Simulation summary

| compound | space group | method | cell volume per atom [A^3/atom] |
|---|---|---|---|
| K2LiAlH3F3 | R3m | r2SCAN+rVV10 | 11.8 |
| Zn2I3Cl | P2221 | r2SCAN+rVV10 | 33.6 |
| tetragonal Li₃RhAl₂ | P4/mmm | r²SCAN | 15.9 |
| rhombohedral GaAlSe₂ | R3m | optB88-vdW | 25.3 |
| tetragonal RbCuSe | I4₁/amd | r2SCAN+rVV10 | 31.6 |
| orthorhombic Sr₂ZnAs₂ | Pmmn | HSE | 27.3 |
| monoclinic BaB₃O₅(OH) | P2₁ | r²SCAN | 11.6 |
| hexagonal YNiP | P6₃/mmc | r²SCAN | 16.8 |